Simulation summary

Crystal & Space group & Case & Theory & min. optical phonon freq. at Γ (imag. as negative) [1/cm] \\
\hline
Hf2TiZr6Ag3 & Cmmm, No. 65 & -1.5% biaxial strain parallel to (001) & r²SCAN & 84.66 \\